Calculated properties

[DD-r2SCAN] wurtzite ZnO (P63mc, hexagonal), N interstitial (N_i), in its lowest form at each charge (remark: not checked against measurements): defect relaxation volume in charge state +1 at EF = E_VBM = 14.5 Å3, defect relaxation volume in charge state +1 at EF = E_CBM = 17.0 Å3, biaxial strain coefficient of the formation energy ((001) plane, tensile strain positive) in charge state +1, Fermi energy at the valence-band maximum = -160 meV/%, strain derivative of the defect formation energy for uniaxial stress along [100] (tensile strain positive), charge state +1, EF at the VBM, minimum over defect orientations = -52 meV/%, max ∂E_form/∂ε for [100] uniaxial stress, tension positive, maximum taken over orientations, charge state q = +1, εF = VBM = -26 meV/%
[RPBE//rev-vdW-DF2] C2H5/Mo(111) (remark: the same calculation in rev-vdW-DF2 missed its lab check): formation energy (reference species: CH4(g), H2(g)) = 1.45 eV
[r2SCAN+rVV10//rev-vdW-DF2] the reaction SiH4* → SiH3* + H* on Si-terminated tetragonal MoSi2(112) precovered with 7.3 O per nm², 1.24 nm² cell (remark: not checked against measurements; the surface itself rearranges; the layer rearranges into a lower form than its reference; the layer has a lower arrangement that the search missed; may include a further rebuilding of the surface): energy change of the surface reaction, each species adsorbed on its own = -1.33 eV
[r²SCAN] amorphous In-Zn oxide (In:Zn = 2:1), In atom (neighbours O at 2.06, 2.07, 2.10, 2.10 and 2.33 Å; H at 2.29 Å; nearest metal Zn at 3.19 Å; 2.17 Å from the defect) at an O vacancy holding two H (charge +1; as two H on metals; the missing O was bonded to 3 In and 1 Zn; nearest metals In at 2.2 Å, In at 2.2 Å, In at 2.5 Å, Zn at 2.6 Å and In at 3.3 Å) (remark: a learned potential made the glass; the structure isn't a minimum in HSE06; this form is never the stable one in HSE06): s-channel spin population in the atom's projector augmented-wave sphere = -0.003 electrons, atomic p spin population (PAW sphere) = -0.002 electrons, local d spin magnetization in the PAW sphere = 0.007 electrons
[r2SCAN with HSE06 band edges + a polaron self-interaction correction] α-Al2O3 (R-3c, rhombohedral), Y on the Al site (YAl), in the growth that favours it most, with chemical potentials relative to the elements of -1.83 eV for Y and -0.02 eV for Al (remark: not checked against measurements): defect formation energy ΔHD,q (q = +1, EF = EV) = 1.76 eV
[ωB97M-V//ωB97X-D3(BJ)] gaseous Zr(SiH3)Cl2, name: dichloro(silyl)zirconium (remark: not checked against measurements): adiabatic electron affinity (AEA) = 1.80 eV
[r2SCAN+rVV10//rev-vdW-DF2] CHNH2(ads) → NH2(ads) + CH(ads) on NiSi(010) (Ni–Si termination, axis order b < a < c) (remark: the same calculation in rev-vdW-DF2 missed its lab check): intrinsic activation energy of the surface step, from the adsorbed reactant = 0.99 eV
[transition-state theory on ωB97M(2)//ωB97M-V] gas-phase reaction Li(OiPr) → LiH + Me2CO (remark: not checked against measurements; the saddle lies below the separated products): log10 of the HPL rate constant k∞ in s⁻¹ at 200 °C = -3.5, log10 of the HPL rate constant k∞ in s⁻¹ at 300 °C = 0.2, log10 of the HPL rate constant k∞ in s⁻¹ at 400 °C = 2.8
[PBEsol on r2SCAN+rVV10 geometries] short-circuited Mo(110)/wurtzite Al0.67Sc0.33N(0001)/Mo(110) capacitor, 8 cation planes thick, ordered alloy with zigzag chains of the rarer cation, bcc Mo strained to fit the film, abrupt single-domain model, with 2/3 N added for each outermost cation at its top interface (remark: not checked against measurements; an electrode reconstructed): difference in average electron barrier height of the two interfaces (polarization up minus down) = -0.19 eV, up-polarity energy with respect to down polarity = -1.37 J m⁻²
[HSE06 on r2SCAN geometries] amorphous InGaZnO4 of low density (5.24 g/cm³), Ga atom (bonded to 4 O; 3.78 Å from the defect) at interstitial H (charge +1; as a hydroxyl; nearest metals Zn at 2.4 Å, Zn at 2.4 Å, In at 2.7 Å, In at 2.7 Å and In at 2.7 Å) (remark: such values missed their lab check; a learned potential made the glass): C_Q(⁷¹Ga) = 13.8 MHz
[RPBE//rev-vdW-DF2] Nb(CO) adsorbate on NbSi2(10-12), Si-terminated (remark: the same calculation in rev-vdW-DF2 missed its lab check; the surface itself rearranges): E_f (vs. Nb(s), CH4(g), H2O(g), H2(g)) = 1.61 eV
[transition-state theory on rev-vdW-DF2//r2SCAN+rVV10] H-passivated Si(001)-2×1, except at the reaction site, with a single subsurface Ga atom just below that site, reaction Ge2H6(g) → GeH3* + GeH3* (dissociative adsorption) at the two atoms of one dimer (bare Si and bare Si), 2.36 nm² cell (remark: r2SCAN+rVV10 missed its lab check on barriers): log10[k(800 °C)/s⁻¹], starting from the adsorbed state = 11.0, log10[k(1000 °C)/s⁻¹], starting from the adsorbed state = 11.2
[RPBE at r2SCAN's lattice] β-Ga2O3, C interstitial (C_i), charge 0, at a 3-fold site of O, C1 symmetry: d(C–O) at the defect = 1.263 angstrom
[r2SCAN-D4/SMD//B3LYP-D4] the aqueous oxidation of the Si-Si bond of Si(SiH3)F2-SiH3 (a cluster model of silicon) by ClO⁻, 3 further explicit waters, etchant at 1 mol/L, multistep oxidation (remark: this method missed its lab check; the change with temperature is unreliable; rough, as its top isn't a saddle): log10 of the pseudo-first-order Eyring rate constant per bond in s⁻¹ at 80 °C and 1 mol/L etchant = 6.0
[r2SCAN+rVV10] fully strained (unrelaxed in-plane) epitaxial Ir layer on Os(0001), 3 monolayers: electronic work function (EWF) = 5.64 eV, shortest bond from the contact layer to a substrate Os atom = 2.69 angstrom, Bader charge per atom in the first layer = -0.09 e, magnitude of the Hirshfeld spin population N↑ − N↓ per atom in the top layer = 0.00 μ_B, top-layer d-band centroid relative to the Fermi energy = -2.30 eV
[HSE06] Al-for-Mo substitution in a freestanding 2H-phase MoTe2 monolayer (remark: may be a broken-symmetry spin state; such sites, shapes and spins missed their lab check): total magnetic moment (spin only) in charge state -2 = 1 μ_B